According to r2SCAN with HSE06 band edges, a Sn self-interstitial in antifluorite magnesium stannide (remark: further charges may be stable) has a transition level above valence band (+2/+1) of 0.17 eV, a transition level below conduction band (+2/+1) of 0.03 eV, a transition level above valence band (+1/0) of 0.19 eV and a transition level below conduction band (+1/0) of 0.01 eV.